Simulation summary

Within PBE, trigonal MgCuZn4O6 (P3m1, No. 156) (remark: doubtful) is found to have a mean density of states in a window of roughly ±0.4 eV centred on E_F of 0.247 states/eV per atom and a spin polarization near the Fermi level of -31.68 %.
trigonal B2NP (P3m1, No. 156) was studied in PBEsol, where its unit-cell parameter a equals 2.876 Å, its cell length c equals 4.853 Å, its D_calc equals 3.181 g/cm3, its avg. NN distance r_NN equals 1.689 Å and its closest atom–atom distance equals 1.591 Å.
Within SCAN, a neutral bismuth self-interstitial (Bi_i) in rhombohedral Sc2BiFeO6 (R3, No. 146) (40-atom cell, from the pure elements) (remark: doubtful: it includes the strain energy of another functional's geometry) is found to have a defect formation energy of 4.64 eV.
Within WC, the (100) surface of Fe4Co (C2/m) (10.5 Å film) (remark: doubtful: it includes the strain energy of another functional's geometry) is found to have a surface energy σ of 3.58 J/m2.
Within PBEsol, beta-germanium(IV) nitride(0001) (P63/m, No. 176) (6.2 Å film) is found to have a valence band maximum below the vacuum level of 6.28 eV.
Within r²SCAN+D3(BJ), an antimony-for-selenium substitution (Sb_Se) in trigonal W4S7Se (P3m1, No. 156) (1 in 4) (remark: doubtful: the moment doesn't fit the electron count, so bands are partly filled on this k-mesh) is found to have a net spin magnetic moment per cell of 0.871 μB and a maximum local spin moment of 0.107 μB.
Within PBE+D3, a freestanding sheet of hexagonal Al2SeS (P63mc, No. 186) (2 layers) (remark: doubtful) is found to have an E_vac − E_CBM of 4.07 eV.
cubic TaWMo2 (Fm-3m, No. 225) was studied in PW91, where its mean density of states in a window of roughly ±0.2 eV centred on E_F equals 0.471 states/eV per atom and its average electron speed at the Fermi level equals 7.194 10⁵ m/s.